With r²SCAN, we obtain for a Ga atom (bonded to 5 O at 1.83 to 2.11 Å) in a-InGaZnO<sub>4</sub> (defect-free, melt-quenched sample 6) (remark: such values missed their lab check; a learned potential made the glass) a C_Q (e²qQ/h) of ⁷¹Ga of -25.4 MHz and a quadrupolar asymmetry of 0.18.